Simulation summary

## Ca$_2$NBr (calcium nitride bromide) (R-3m, #166)
DFT (PBEsol) results
volume per atom: 20 Å3/atom

## Sr$_4$BiMoH$_4$ (Cmmm, #65)
optB86b-vdW+SOC results
total magnetic moment per atom: 0.5 μB per atom

## ZnCd2C3N6 (C2/m), -1% biaxial strain in the (010) plane
optB88-vdW results
volume per atom: 13 Å3/atom

## Ca$_6$SnS$_8$ (Fm-3m, #225)
DFT (PBEsol) results
remark: doubtful
average electronic part of the relative permittivity: 5.307
n$_∞$ (orientational average): 2.304

## Zr$_6$Cr$_3$Ir$_2$Au (Cmmm, #65)
DFT (PBEsol) results
remark: without LO-TO splitting
maximum zone-center phonon frequency (no LO-TO splitting): 242 cm⁻¹

## Ta$_5$Ti$_3$C$_4$ (Cm, #8)
hybrid DFT (HSE06) results
electronic density of states near the Fermi level (within about 0.4 eV): 0.489 states/eV per atom

## Sn$_3$As$_4$ (P-43m, #215)
mBEEF results
formation energy per atom: 0.0 eV atom⁻¹

## Na$_2$In$_2$OSe$_3$ (C2, #5), using the Na$_2$Ga$_2$OSe$_3$ cell parameters
r²SCAN+D4 results
calculated energy band gap: 1.9 eV